Simulation summary

compound & symmetry & system & functional & remark & result & measured \\
\hline
FeOCl & #13 & - & PBEsol+DMFT & - & maximum dynamically screened moment of a d shell in the paramagnetic state 4.722 μB; largest equal-time local magnetic moment of any d shell 4.747 μB & - \\
Sc$_{6}$MnAs$_{2}$ (scandium manganese arsenide) & #189 & - & r2SCAN+rVV10 & - & calculated band gap E$_{g}$ 0.00 eV & - \\
NbMo$_{3}$CN$_{3}$ & #156 & - & SevenNet-0 (machine-learned potential) & - & mean atomic volume 10.7 Å^3/atom & - \\
Y2Cu3RhB4C2 & C222 & - & MACE-MPA-0 (machine-learned potential) & - & lowest Γ-point phonon frequency excluding acoustic modes (imaginary reported as negative) 90.35 cm⁻¹ & - \\
simple cubic P & - & at a pressure of 2.5 GPa & HSE06+D3(BJ) & - & calculated band gap E$_{g}$ 0.00 eV & P (black phosphorus, Cmce) at ambient pressure: band gap = 0.3 eV (direct) \\
Ca$_{5}$Bi$_{2}$O$_{2}$ (calcium bismuth oxide) & #123 & +3.6% (001) biaxial strain & PBEsol & - & median photon energy of the optical transitions 3.401 eV; E$_{strained}$ − E$_{unstrained}$ 22.06 meV/atom; mean in-plane stress σ$_{∥}$ (positive = tensile) 4.037 GPa & - \\
SbNbO$_{4}$ & #36 & - & B3LYP & - & calculated direct band gap 3.873 eV & SbNbO4 (Pna21): band gap = 3.12 eV (powder) \\
hexagonal GeSb4Te7 & P-3m1 & +2.25% shear strain between [11-20] and [1-100] & B1WC & doubtful & calculated band gap E$_{g}$ 0.72 eV & GeSb4Te7 (amorphous): optical gap = 0.5 eV (film, optical transmission) \\
HfTi$_{5}$Sn$_{2}$O (hafnium titanium tin oxide) & #8 & - & LAK & doubtful: it includes the strain energy of another functional's geometry & ΔH$_{f}$ -0.79 eV/atom & - \\
intermetallic NdIr$_{2}$Cd & #51 & - & HSE06 & doubtful: it includes the strain energy of another functional's geometry & ΔH$_{f}$ -0.41 eV/atom & - \\
Cu$_{2}$Se (copper selenide) & #224 & - & r2SCAN & - & cell length a 5.177 Å; mass density 4.932 g/cc; average nearest-neighbour interatomic distance 2.242 Å & Cu2Se (berzelianite, Fm-3m): density = 6.835 g/cm³ (X-ray) \\
Pt$_{2}$FeSi (platinum iron silicide) & #69 & - & PET-OMat-S (machine-learned potential) & without LO-TO splitting & highest Γ-point phonon frequency 379 cm⁻¹ & - \\
intermetallic WIrCoCu & #216 & - & LDA & doubtful: it includes the strain energy of another functional's geometry & ΔH$_{f}$ 0.06 eV/atom & - \\
SrZnO$_{2}$ (strontium zinc oxide) & #166 & -1% (10-10) biaxial strain & MACE-MPA-0 (machine-learned potential) & - & E$_{strained}$ − E$_{unstrained}$ 1.624 meV/atom; mean in-plane stress σ$_{∥}$ (positive = tensile) -1.341 GPa & - \\
Ge9C & I-4 & - & HSE06 & - & mass density 5.482 g/cc; average nearest-neighbour interatomic distance 2.230 Å; cell length a 8.593 Å; c lattice constant 5.462 Å; ⟨d$_{NN}$⟩ (C site, 4-fold coordination) 2.030 Å & - \\
intermetallic LaYAl$_{2}$ & #123 & - & MS0 & - & ΔH$_{f}$ -0.42 eV/atom & - \\
RbTlIn$_{2}$ICl$_{3}$ & #6 & - & LDA & - & calculated band gap E$_{g}$ 1.89 eV & - \\
TiVGe$_{2}$Si$_{2}$ & #22 & - & PBEsol & - & mean atomic volume 13.9 Å^3/atom & - \\
SrLaVO$_{4}$ (strontium lanthanum vanadium oxide) & #65 & - & HISS & doubtful: it includes the strain energy of another functional's geometry & total energy with respect to the I4mm-ordered phase 0.675 meV/atom & - \\
HfS$_{2}$ (hafnium sulfide) & #227 & - & PET-MAD-S 1.6 (machine-learned potential) & doubtful: it includes the strain energy of another functional's geometry & ΔH$_{f}$ -1.83 eV/atom & - \\
VPdAu & Pmmm & - & PET-OMat-S (machine-learned potential) & - & mean atomic volume 15.3 Å^3/atom & - \\
intermetallic Rb$_{3}$KHg$_{2}$Pb$_{2}$ & #6 & - & PBEsol & - & ⟨d$_{NN}$⟩ (Hg site, 2-fold coordination) 2.857 Å & - \\
intermetallic ZnNi$_{5}$ & #191 & - & r2SCAN & - & mean atomic volume 12.0 Å^3/atom & - \\
RaMnTeO6 & P312 & - & PBEsol & - & m$_{h}$* (harmonic average over directions) 3.029 m_0; Voigt–Reuss–Hill shear modulus 42.87 GPa; Young's modulus E in the Hill approximation 112.5 GPa; second-order elastic constant C$_{11}$ 199.7 GPa; second-order elastic constant C$_{12}$ 93.04 GPa; second-order elastic constant C$_{13}$ 56.27 GPa & - \\